Computed values

| formula | system | functional | remark | result |
|---|---|---|---|---|
| O-vacancy defect with both H and F introduced, close to the am-SiO$_2$/am-InGaZnO$_4$ interface in model 2 | in the amorphous SiO$_2$, 1.7 Å away from interface 1 | HSE | one site in one model; not checked against measurements | binding energy (positive if bound) relative to a free H atom and a free F atom (charge 0 before and after) 8.96 eV; binding energy (positive if bound) relative to a free H atom and a free F atom (Fermi level at the CBM of amorphous InGaZnO4) 8.96 eV |
| V_O + H + F complex near the a-Al$_2$O$_3$/a-InGaZnO$_4$ interface | in the amorphous Al$_2$O$_3$, 0.6 Å away from interface 1 | HISS | one site in one model; a lower structure may be missing; not checked against measurements | binding energy (positive if bound) relative to a free H atom and a free F atom (charge +2 before and after) 7.97 eV; binding energy (positive if bound) relative to a free H atom and a free F atom (Fermi level at the VBM of amorphous InGaZnO4) 7.97 eV; binding energy (positive if bound) relative to a free H atom and a free F atom (Fermi level at mid-gap of amorphous InGaZnO4) 7.97 eV; binding energy (positive if bound) relative to a free H atom and a free F atom (Fermi level at the CBM of amorphous InGaZnO4) 7.97 eV |